DFT results

Compound & Space group & Method & Average distance d$_{avg}$ from Pd to the 12 nearest atoms [Å] & Average distance d$_{avg}$ from Pt to the 12 nearest atoms [Å] \\
\hline
PdPtZn$_{10}$ & C2/m & r2SCAN meta-GGA & 2.704 & 2.704 \\